DFT results

With PBEsol, we obtain for a (100) slab of Pb4SnTe5 (No. 139) (thickness t = 4.5 Å) a CBM depth below vacuum of 3.71 eV.
With PBEsol, we obtain for a Sn atom occupying a Si lattice site in CSc3Si (No. 221) (sublattice concentration 1/7) a ΔE_sub of -0.55 eV.
With r2SCAN, we obtain for a Ni atom occupying a Ga lattice site (6-fold site) in monoclinic gallium oxide (Ni doping level: 8.33%) a unit-cell edge length a of 12.13 angstrom, a unit cell dimension b of 3.046 angstrom, a cell length c of 5.821 angstrom, a ⟨dNN⟩ (dopant site, 6-fold coordination) of 1.975 angstrom and a lattice volume change on a per-atom basis of -0.664 %.
With r2SCAN, we obtain for the (110) surface of RhCoZnAl (F-43m) (6.2 Å film) a highest spin moment of any atom of 1.654 μ_B.
With r2SCAN+D4, we obtain for a (010) slab of Ag2In (No. 62) (thickness t = 8.4 Å) a surface formation energy of 1.01 J/m².
Calculations on a neutral Rh vacancy in CaRh3Ga2 (P6/mmm) (36-atom cell, from the pure elements) with LDA (remark: doubtful: it includes the strain energy of another functional's geometry) yield a defect formation enthalpy ΔHf of 1.34 eV.
With HISS, we obtain for a sheet of HfZrS2Te2 (Cm) (1 layer) a calculated minimum direct band gap of 1.004 eV.
With rVV10, we obtain for a two-dimensional (2D) nanosheet of BiSiTe3 (No. 148) (1 monolayer) a cleavage energy Ecl of 0.36 J/m².
Calculations on ZrAgZn2 (Fm-3m) with PET-OMat-S (machine-learned potential) yield a lowest ω_opt(Γ) (< 0 if imaginary) of 117.6 1/cm.
Calculations on a Sn atom occupying a Cr lattice site in CrF6K2Na (No. 225) (sublattice concentration 1/4) with LDA yield a total spin moment ms of the cell of 10 μ_B and a highest spin moment of any atom of 2.958 μ_B.
With r2SCAN, we obtain for a neutral Au interstitial in AuCu5Sn3Bi3 (P3m1) (36-atom cell) a mean density of states in a window of roughly ±0.4 eV centred on EF of 0.366 states/eV per atom.
Calculations on a Zr atom occupying a Hf lattice site in CoHfRuSc (No. 99) (sublattice concentration 1/8) with r2SCAN yield a ΔE_sub of 0.22 eV.
Calculations on Co2ScTi (No. 225) with PBEsol+DMFT yield a calculated energy gap of 0.00 eV.
Calculations on a C atom occupying a Se lattice site in skippenite (Bi2Se2Te) (No. 166) (sublattice concentration 1/14) with MACE-MPA-0+D3(BJ) (machine-learned potential) yield a ΔE_sub of 4.58 eV.
With r2SCAN+SOC, we obtain for a (110) slab of AuMg2Sr (No. 63) (thickness t = 16.4 Å) an electron work function of 3.47 eV.
Calculations on NiAgCu5 (R3m) with PBEsol yield a cell volume per atom of 12.0 Å^3/atom.
With SevenNet-l3i5 (machine-learned potential), we obtain for Bi substituting for Ge in Cu2FeGeSe4 (Fmm2) (1 in 4) a ΔE_sub of 0.38 eV.
With HSE06, we obtain for the (110) surface of Mg4La5Al (P4/mmm) (5.5 Å film) a calculated energy gap of 0.00 eV.
With HSE06, we obtain for the (110) surface of VCo4Al5 (P4/mmm) (4.0 Å film) (remark: doubtful: it includes the strain energy of another functional's geometry) a surface formation energy of 2.42 J/m².
Calculations on a Mn atom occupying a vanadium lattice site (site 1 of 3) in Al2N6Ti5V3 (No. 156) (Mn doping level: 11.1%) with r2SCAN (remark: doubtful) yield a unit-cell edge length a of 2.958 angstrom.
With PBEsol, we obtain for a neutral Mo-on-Al antisite in Ti3MoAl2 (P-3m1) (54-atom cell, from the pure elements) a defect formation enthalpy ΔHf of 0.35 eV.
With PBEsol, we obtain for a neutral Mn vacancy in C2Ga2MnV3 (No. 156) (calculated in a cell of 32 atoms) (remark: doubtful) a total spin moment ms of the cell of 3.069 μ_B.
Calculations on NaCuF3 (sodium copper trifluoride) (No. 62) with r2SCAN (remark: doubtful: two programs disagree under PBEsol) yield a net magnetic moment μ of 0.20 μB/atom.
With HSE06+D3(BJ), we obtain for Bi4InTe7 (No. 164) an incompressibility of 45 GPa.
With LAK, we obtain for a neutral Fe vacancy in Ba2FeNbO6 (barium iron niobate) (No. 225) (calculated in a cell of 40 atoms) (remark: not the ground state) a calculated largest gap near EF of 0.801 eV and a calculated HOMO-LUMO energy gap ΔEHL of 0.000 eV.
With MACE-MPA-0 (machine-learned potential), we obtain for a neutral Ta vacancy (next to 8 Ta) in Ta5Ti2 (No. 139) (35-atom host supercell, Ta-rich regime) a defect formation enthalpy ΔHf of 2.73 eV.
Calculations on a (10-10) slab of KTe2Y (No. 166) (thickness t = 12.8 Å) with r2SCAN yield an electron work function of 4.21 eV.
With SevenNet-0 (machine-learned potential), we obtain for Al6Fe5Mn (No. 65) an incompressibility of 162 GPa.
With v2-sregTM, we obtain for a (100) slab of Cl2LiRb (No. 129) (thickness t = 4.7 Å) a CBM depth below vacuum of 1.44 eV.
Calculations on a Ni atom occupying a vanadium lattice site in L10 IrV (sublattice concentration 1/16) with r2SCAN (remark: doubtful) yield a total spin moment ms of the cell of 3.537 μ_B.
With PBEsol+SOC, we obtain for AsNdORu (No. 129) a net magnetic moment μ of 0.75 μB/atom.
Calculations on ZrSn2TiTe8 (C2/m) with r2SCAN+D3(BJ) yield a ΔEf of -0.50 eV/atom.